Computed values

Compound & System & Method & Result \\
\hline
the reactant complex of the gas-phase protolysis Hf(OH)I3 + H2O → Hf(OH)2I2 + HI & singlet & ωB97X-D3(BJ) & distance between the Hf and I atoms whose bond is broken in the reaction 2.73 Å; Mayer bond order of the reaction's scissile Hf–I bond 0.98; distance between the H and O atoms whose bond is broken in the reaction 0.97 Å; Mayer bond order of the reaction's scissile H–O bond 0.94; Hf-O bond distance (bond that forms during the reaction) 2.35 Å; Hf-O MBO (bond formed on reaction) 0.34 \\
the transition state of the gas-phase protolysis HfI4 + CH3SH → Hf(CH3S)I3 + HI & singlet path & ωB97X-D3(BJ) & r(Hf–I) for the bond being broken 3.09 Å; Hf-I Mayer bond order (breaking bond) 0.45; r(H–S) for the bond being broken 2.07 Å; H-S Mayer bond order (breaking bond) 0.14; r_Hf–S (forming bond) 2.45 Å; Mayer bond order of the incipient Hf···S bond 0.94 \\